* zinc-blende gallium(III) arsenide, Sc_Ga–V_Ga, most stable configuration on the diffusion path: GGA-PBEsol (remark: a rival form or path lies close; the same calculation in r2SCAN missed its lab check) charge-state -3 relaxation volume, Fermi level pinned to the valence band edge -9.5 Å³, relaxation volume of the defect with charge -3, electron chemical potential at the CBM -60.9 Å³